DFT results

Calculations on K3AuSeS in R3c with DFT (r2SCAN) yield an electron band mass of 0.47 m_e.

Calculations on Cs2VOF5 in I4mm with DFT-PBEsol (remark: doubtful) yield an electron band mass of 8.28 m_e.

Calculations on K2SnH6 in Fm-3m with DFT (LDA) yield an electron band mass of 0.35 m_e.

With DFT-PBEsol, we obtain for Al2PAs in C2/m (remark: doubtful) an electron band mass of 0.18 m_e.

With DFT (r2SCAN), we obtain for CaCdO2 in R-3m an electron band mass of 0.31 m_e.

With DFT (r2SCAN), we obtain for Zn7Se2S4Te in Cm an electron band mass of 0.16 m_e.

Calculations on Na2PH in I4mm with DFT-PBEsol yield an electron band mass of 0.21 m_e.

With DFT-PBEsol, we obtain for MgAu2SiSe4 in Pmn21 an electron band mass of 0.39 m_e.